| compound | space group | case | theory | remark | highest Γ-point phonon frequency [1/cm] |
|---|---|---|---|---|---|
| In2Al4P5Bi | P3m1, No. 156 | - | GGA-PBEsol | without LO-TO splitting | 431 |
| CaPdRuGe2 | I-4m2, No. 119 | - | PET-OMat-S (machine-learned potential) | without LO-TO splitting | 246 |
| ScIrCoIn | F-43m, No. 216 | - | HSE | without LO-TO splitting | 266 |
| BeCd4Se3Te2 | Imm2, No. 44 | at 1 gigapascals | r²SCAN | without LO-TO splitting | 443 |